Computed values

Task: estimate the r2SCAN meta-GGA result for Ra2PuSnO6 (space group Fm-3m).
Answer: volume 15.9 Å^3/atom

Q: What does r2SCAN+U give for RbYbCoO₃ (space group Cmcm)?
A: The average electron effective mass is 46.00 m_e.

Task: estimate the r2SCAN+rVV10 result for BaAuSn2As (space group Cmcm).
Answer: volume 28.4 Å^3/atom

Q: What does HSE06 hybrid DFT give for CaCrO₃ (space group Pnma)?
A: The theoretical energy band gap is 2.07 eV.